{"formula": "Pb7Sn3", "sg": "No. 12", "case": "-1% biaxial strain parallel to (001)", "xc": "HSE06", "volume [Å³ per atom]": 29.7}
{"formula": "Hf2Ti2O", "sg": "P4/mmm", "case": "+1% uniaxial strain along [110]", "xc": "HSE06", "lowest optical phonon at the zone centre (negative if imaginary) [cm⁻¹]": 119.7}